Formula & Space group & Method & Single-crystal elastic constant C44 [GPa] & Polycrystalline Poisson's ratio ν (Hill average) & Longitudinal wave velocity of the polycrystalline aggregate [km s⁻¹] & Polycrystalline shear wave velocity [km s⁻¹] & θD from the mean sound velocity [K] \\
\hline
Hf₂MoN₄Zr & P3m1, #156 & PET-OMat-S (machine-learned potential) & 112.2 & 0.286 & 6.157 & 3.372 & 492.0 \\